Calculated properties

When the Co1 Mg1 Sc2 (110) surface (space group P4/mmm) (d_slab = 8.8 Å) is calculated with GGA-PBEsol, the surface energy per unit area is 1.22 J/m^2.
When the Ni1 Pt3 (100) surface (space group I4/mmm) (d_slab = 5.7 Å) is calculated with PET-OMat-S (machine-learned potential), the surface energy per unit area is 2.04 J/m^2.